We ran r2SCAN+U on BaFeF4 [I4/mcm] and found that its E_form is -3.3 eV/atom. We ran r²SCAN on K2CoO2 [P21/c] and found that its max. atomic moment is 2.13 μB, its magnetisation μ0M is 0.00 T and its energy of the lowest non-ferromagnetic order relative to the ferromagnetic state is -150 meV per magnetic atom. We ran r2SCAN+rVV10 on Bi3O3SF [Cmc21] and found that its mass per unit volume is 9.21 g/cc and its cohesion energy is 3.94 eV/atom. We ran RPBE against the same mixture on BePt(CN)2 [R3m] (compare: mixture) and found that its ΔE_RPBE vs. competing-phase mixture is 307 meV/atom. We ran LDA on PbHgF4 [P21/m] and found that its mass per unit volume is 9.75 g/cc. When SrAu3Si [I4mm] (no spin) is calculated with PBE, the mass per unit volume is 10.72 g/cc, the cohesion energy is 3.62 eV/atom and the electronic density of states at the Fermi level N(EF) is 0.392 per eV per atom. We ran PBE on MnFe2IrPt2 [P4/mmm] and found that its atomic volume is 14 Å3/atom. When Dy2Ga5Ge7 [P1] is calculated with r²SCAN, the mass per unit volume is 6.33 g/cc, the formation energy with respect to competing phases is 92 meV/atom and the electronic density of states at the Fermi level N(EF) is 0.25 per eV per atom. When La2NiVO6 [P21/c] is calculated with r2SCAN+U, the mass per unit volume is 6.70 g/cc. When chalcopyrite MnGeAs2 is calculated with r²SCAN, the calculated minimum direct band gap is 1.41 eV. We ran r²SCAN on LiSc2BCl2 [P-3m1] and found that its E_form is -1.4 eV/atom. We ran r²SCAN on LaIrPtSi2 [I4mm] and found that its atomic volume is 18 Å3/atom.